{"compound": "orthorhombic NaCa2TlI6", "space_group": "Amm2", "system": "Cl_I defect (site 1 of 4), 1 in 18", "method": "r²SCAN", "lattice constant a [Å]": 11.37, "lattice constant b [Å]": 4.521, "lattice constant c [Å]": 14.96, "mean distance from the doped site to its 4 nearest neighbours [Å]": 3.069, "change in volume per atom [%]": -1.657}
{"compound": "ZrNi5B2", "space_group": "Immm", "method": "DFT-LDA", "density of states within about 0.2 eV of the Fermi level [states/eV per atom]": 0.434}
{"compound": "orthorhombic Ta4Pd", "space_group": "Fmmm", "system": "(010)-oriented surface, 9.0 Å film", "method": "PET-MAD-S 1.6 (machine-learned potential)", "surface energy [J/m2]": 2.5}
{"compound": "monoclinic CaZrSi2O7", "space_group": "C2", "system": "Sb_Si defect, 1 in 6", "method": "PET-OMat-S (machine-learned potential)", "substitution energy [eV]": 6.2}
{"compound": "rhombohedral KNa2LaCl6", "space_group": "R3", "system": "neutral La_Na defect (site 2 of 2), 30-atom cell", "method": "DFT-LDA", "remark": "doubtful", "net spin moment of the cell [μB]": 0.000, "largest spin moment on one atom [μB]": 0.000}
{"compound": "δ-SrSiO3", "method": "DD-PBE0", "calculated widest gap near the Fermi level [eV]": 8.077, "calculated gap between filled and empty levels [eV]": 8.077}
{"compound": "Ni4GeSi", "space_group": "P4mm", "system": "Pt substituting for Ni (12-fold site), 1 in 16", "method": "HSE", "substitution energy [eV]": 0.1}
{"compound": "monoclinic ZrMo3C2N2", "space_group": "C2/m", "system": "neutral Mo_N defect, 32-atom cell, from the pure elements", "method": "r²SCAN", "remark": "doubtful", "formation energy [eV]": 8.0}
{"compound": "rhombohedral B4P2AsSb", "space_group": "R3m", "system": "(11-20)-oriented surface, 6.7 Å film", "method": "vdW-DF2", "electron affinity [eV]": 4.9}
{"compound": "tetragonal Fe4CoAl5", "space_group": "P4/mmm", "system": "Au_Co defect, 1 in 4", "method": "GGA-PBEsol", "substitution energy [eV]": 0.6}
{"compound": "triclinic Hf13Re2Te10", "space_group": "P1", "system": "close pair", "method": "HSE", "density of states within about 0.4 eV of the Fermi level [states/eV per atom]": 0.314}
{"compound": "KTiS2", "space_group": "R3m", "system": "neutral Ti vacancy, 28-atom cell, from the pure elements", "method": "GGA-PBEsol", "formation energy [eV]": 3.3}